DFT results

C_Ni in NiSi(010) (Ni/Si-terminated, site depth 5.0 Å), axis convention b < a < c, C relaxes away from the substitutional site by rev-vdW-DF2 (remark: this method missed its lab check on pure metals) → substitutional formation energy (C from CH4(g) − 2 H2(g), Ni to ferromagnetic solid Ni) 4.41 eV
Pt in place of one Si atom 3.1 Å below the Si-terminated PtSi(011) surface, axes b < a < c by r2SCAN+rVV10 on rescaled rev-vdW-DF2 geometries (remark: the same calculation in rev-vdW-DF2 missed its lab check on pure metals) → substitution energy of Pt for Si relative to bulk Pt and bulk Si 1.28 eV, segregation energy ΔE_seg referenced to a like site 5.1 Å beneath the surface (negative values favour this site) 0.10 eV
Ge substituting for one Si atom at a depth of 1.5 Å in Si-terminated CoSi2(111) by rev-vdW-DF2 (remark: this method missed its lab check on pure metals; the thin clean slab is slightly more stable with its upper planes slid) → substitution energy of Ge for Si relative to bulk Ge and bulk Si 0.71 eV, segregation energy ΔE_seg referenced to a like site 6.1 Å beneath the surface (negative values favour this site) 0.01 eV
S_Al in RhAl(110) (Al/Rh-terminated, site depth 2.2 Å) by r2SCAN+rVV10 on rescaled rev-vdW-DF2 geometries (remark: the same calculation in rev-vdW-DF2 missed its lab check on pure metals) → formation energy of substitutional S on the Al site relative to H2S(g) − H2(g) and Al(s) 3.39 eV, segregation energy ΔE_seg referenced to a like site 4.3 Å beneath the surface (negative values favour this site) -0.95 eV
Al substituting for one Ti atom at a depth of 1.8 Å in Si-terminated C54 TiSi2(111), crystal axes a, b, c in order of increasing length by rev-vdW-DF2 (remark: this method missed its lab check on pure metals; the clean surface is partly reconstructed) → substitution energy of Al for Ti relative to bulk Al and bulk Ti 2.43 eV, segregation energy ΔE_seg referenced to a like site 4.7 Å beneath the surface (negative values favour this site) -0.53 eV
Al in place of one Ir atom in the top plane of the Ir(100) surface by rev-vdW-DF2 (remark: this method missed its lab check on pure metals; the real surface reconstructs, unlike this one) → substitution energy of Al for Ir relative to bulk Al and bulk Ir -1.79 eV, segregation energy ΔE_seg referenced to a like site 3.8 Å beneath the surface (negative values favour this site) -0.53 eV
one Mo atom filling a monovacancy 4.6 Å beneath the Ta(110) surface by RPBE on rescaled rev-vdW-DF2 geometries (remark: the same calculation in rev-vdW-DF2 missed its lab check on pure metals) → substitution energy of Mo for Ta relative to bulk Mo and bulk Ta -0.37 eV
one P atom filling a monovacancy 2.3 Å beneath the Pt(111) surface, phosphorus relaxes away from the ideal site by RPBE on rescaled rev-vdW-DF2 geometries (remark: the same calculation in rev-vdW-DF2 missed its lab check on pure metals) → substitution energy E_sub with PH3 gas minus 3/2 H2 as the P reservoir and solid Pt as the Pt reservoir -0.95 eV, segregation energy ΔE_seg referenced to a like site 4.6 Å beneath the surface (negative values favour this site) -0.91 eV
S in place of one Ru atom 2.1 Å below the Ru(0001) surface by rev-vdW-DF2 (remark: this method missed its lab check on pure metals) → formation energy of substitutional S on the Ru site relative to H2S(g) − H2(g) and Ru(s) 1.77 eV, segregation energy ΔE_seg referenced to a like site 4.2 Å beneath the surface (negative values favour this site) -0.02 eV
one S atom filling a monovacancy 2.2 Å beneath the Rh(111) surface by BEEF-vdW on rescaled rev-vdW-DF2 geometries (remark: the same calculation in rev-vdW-DF2 missed its lab check on pure metals) → formation energy of substitutional S on the Rh site relative to H2S(g) − H2(g) and Rh(s) 0.84 eV, segregation energy ΔE_seg referenced to a like site 4.3 Å beneath the surface (negative values favour this site) -0.31 eV
one Ta atom filling a monovacancy 4.5 Å beneath the Pd(111) surface by rev-vdW-DF2 (remark: this method missed its lab check on pure metals) → substitution energy of Ta for Pd relative to bulk Ta and bulk Pd -3.16 eV
Cu(110) with one top-layer Cu atom replaced by Al by RPBE on rescaled rev-vdW-DF2 geometries (remark: the same calculation in rev-vdW-DF2 missed its lab check on pure metals) → substitution energy of Al for Cu relative to bulk Al and bulk Cu -0.57 eV, segregation energy ΔE_seg referenced to a like site 3.7 Å beneath the surface (negative values favour this site) 0.10 eV
one W atom filling a single Zr vacancy 4.6 Å beneath the Si-terminated (021) facet of ZrSi2, axes c < a < b by RPBE on rescaled rev-vdW-DF2 geometries (remark: the same calculation in rev-vdW-DF2 missed its lab check on pure metals) → substitution energy of W for Zr relative to bulk W and bulk Zr 2.28 eV
one Mg atom filling a monovacancy 2.2 Å beneath the Ti(0001) surface by RPBE on rescaled rev-vdW-DF2 geometries (remark: the same calculation in rev-vdW-DF2 missed its lab check on pure metals; magnetic, but relaxed without spin) → substitution energy of Mg for Ti relative to bulk Mg and bulk Ti 0.69 eV
one Mg atom filling a single Si vacancy in the uppermost plane of the Co/Si-terminated CoSi (100) facet by r2SCAN+rVV10 on rescaled rev-vdW-DF2 geometries (remark: the same calculation in rev-vdW-DF2 missed its lab check on pure metals; the slab may have a lower magnetic state; the clean slab may be magnetic) → substitution energy of Mg for Si relative to bulk Mg and bulk Si 0.90 eV
O in place of one Ta atom 4.0 Å below the Al-terminated Al3Ta(110) surface, O relaxes off the site by rev-vdW-DF2 (remark: this method missed its lab check on pure metals) → formation energy of substitutional O on the Ta site relative to H2O(g) − H2(g) and Ta(s) 0.57 eV
Si in place of one Co atom in the top plane of the ferromagnetic Co(0001) surface by RPBE on rescaled rev-vdW-DF2 geometries (remark: the same calculation in rev-vdW-DF2 missed its lab check on pure metals) → substitution energy ΔE_sub (Si source: solid Si, Co sink: bulk ferromagnetic Co) -1.29 eV, segregation energy ΔE_seg referenced to a like site 4.0 Å beneath the surface (negative values favour this site) -0.45 eV
one As atom filling a monovacancy 3.0 Å beneath the Mo(100) surface by r2SCAN+rVV10 on rescaled rev-vdW-DF2 geometries (remark: the same calculation in rev-vdW-DF2 missed its lab check on pure metals) → substitution energy E_sub with AsH3 gas minus 3/2 H2 as the As reservoir and solid Mo as the Mo reservoir -0.39 eV, segregation energy ΔE_seg referenced to a like site 4.6 Å beneath the surface (negative values favour this site) -0.50 eV
one Ta atom filling a monovacancy 3.1 Å beneath the W(100) surface by rev-vdW-DF2 (remark: this method missed its lab check on pure metals) → substitution energy of Ta for W relative to bulk Ta and bulk W -0.43 eV, segregation energy ΔE_seg referenced to a like site 4.6 Å beneath the surface (negative values favour this site) -0.17 eV
Al(111) with one top-layer Al atom replaced by B, boron relaxes away from the ideal site by rev-vdW-DF2 (remark: this method missed its lab check on pure metals) → substitution energy E_sub with BH3 gas minus 3/2 H2 as the B reservoir and solid Al as the Al reservoir 0.46 eV, segregation energy ΔE_seg referenced to a like site 4.7 Å beneath the surface (negative values favour this site) -0.21 eV
substitutional Br at the Mo site 3.1 Å below the Si-terminated (112) surface of tetragonal MoSi2, bromine relaxes away from the ideal site by r2SCAN+rVV10 on rescaled rev-vdW-DF2 geometries (remark: the same calculation in rev-vdW-DF2 missed its lab check on pure metals; metastable, as a structure with a displaced host atom lies over 1 eV lower) → ΔE for host + HBr(g) → host with Br replacing one Mo + ½ H2(g) + Mo(s) 6.77 eV
P in place of one Al atom 4.2 Å below the Al/Ru-terminated RuAl(110) surface by RPBE on rescaled rev-vdW-DF2 geometries (remark: the same calculation in rev-vdW-DF2 missed its lab check on pure metals) → substitution energy E_sub with PH3 gas minus 3/2 H2 as the P reservoir and solid Al as the Al reservoir 0.06 eV
F in place of one Si atom 1.5 Å below the Si-terminated IrSi(011) surface, axes b < a < c by BEEF-vdW on rescaled rev-vdW-DF2 geometries (remark: the same calculation in rev-vdW-DF2 missed its lab check on pure metals; metastable, as a structure with a displaced host atom lies over 1 eV lower) → ΔE for host + HF(g) → host with F replacing one Si + ½ H2(g) + Si(s) 4.05 eV, segregation energy ΔE_seg referenced to a like site 4.5 Å beneath the surface (negative values favour this site) -0.19 eV
As in place of one N atom 2.1 Å below the TiN(100) surface by rev-vdW-DF2 (remark: this method missed its lab check on pure metals) → substitution energy (As taken from gaseous AsH3 minus 3/2 H2, N returned to gaseous NH3 minus 3/2 H2) 4.64 eV